Computed values

compound; symmetry; functional; modulus of rigidity (G) [GPa]; elastic modulus [GPa]
Cu3HgTe2; C2/m; r2SCAN+rVV10; 13; 33
La2CuBi4; P-4m2; DFT (r2SCAN); 31; 78
Ca2InGe2; P4/mbm; DFT (PBEsol); 36; 88
ZnAlON; Pmc21; DFT (r2SCAN); 73; 190